Calculated properties

Formula	System	Functional	Remark	Point-charge polarization with formal ionic charges [μC/cm²]
a (001) superlattice of anatase TiO2 and SiO2	5 and 1 cation planes in turn, stress-free, space group I-4m2, the ideal anatase cell's axes a ≤ b	PBEsol	not checked against measurements; functionals give different space groups	0.0
In-doped anatase TiO2 with 1 In on the Ti sublattice and 1 H at interstitial sites per 16 f.u.	most stable configuration found, fully relaxed, Pm symmetry, ideal anatase axes, a ≤ b	PBEsol	not checked against measurements; the cell is polar, so this may be a frozen ferroelectric's response; includes local shifts around the defects	2.4
perovskite cell of 8 SrTiO3 units with co-substitution of 3 Sr by Nd and 3 Ti by Al	one quasirandom arrangement, vanishing stress tensor, sp. gr. P1, pseudocubic directions labeled so that a ≤ b ≤ c	r2SCAN+rVV10	not checked against measurements; the cell is polar, so this may be a frozen ferroelectric's response; omits the quantum motion that keeps real SrTiO3 non-polar; includes local shifts around the defects	2.6
TiO2:Sc,Sb (rutile, 1 Sc_Ti + 1 Sb_Ti in 16 f.u.)	lowest-energy configuration found, zero stress, Fmm2, ideal rutile axes a ≤ b	r2SCAN+rVV10	not checked against measurements; functionals disagree on whether it's polar; the cell is polar, so this may be a frozen ferroelectric's response; its symmetry isn't settled; undoped rutile TiO2 comes out much too soft; includes local shifts around the defects	3.6
perovskite cell of 8 SrTiO3 units with co-substitution of 1 Sr by Na and 1 Ti by Ta	stress-free SQS, one configuration, sp. gr. Cm, pseudocubic c ≥ b ≥ a	PBEsol	not checked against measurements; the cell is polar, so this may be a frozen ferroelectric's response; omits the quantum motion that keeps real SrTiO3 non-polar; includes local shifts around the defects	14.6